{"compound": "Zr at the (11-21)[1-100] symmetric tilt grain boundary in hcp Ru", "system": "one solute atom per 0.84 nm²", "method": "GGA-PBEsol", "remark": "the same calculation in r2SCAN missed its lab check", "min E_seg vs. substitutional solute in bulk Ru (E_seg < 0: segregation favored) [eV]": -0.56}
{"compound": "Si segregated to the coincidence interface between Ru(0001) and TiN(001)", "system": "solute on the most open Ru site, one per 1.01 nm², 16:11 cell match, 4.3° rotation, TiN strain 3.1% and -0.2%", "method": "r²SCAN", "remark": "not checked against measurements; an idealized interface, with no sites tried inside the TiN", "segregation energy from substitutional solution in bulk ruthenium (negative when the solute is bound) [eV]": -0.32}
{"compound": "Au at the Ru(0001)/O-terminated α-quartz SiO2(0001) coincidence interface", "system": "area per solute 0.82 nm², supercell with 13:4 surface cells, rotation angle 13.9°, in-plane strains in SiO2 of -0.9% and -0.9%", "method": "RPBE", "remark": "not checked against measurements; an idealized interface, with no sites tried inside the SiO2", "min E_seg vs. substitutional solute in bulk Ru (E_seg < 0: segregation favored) [eV]": -0.99}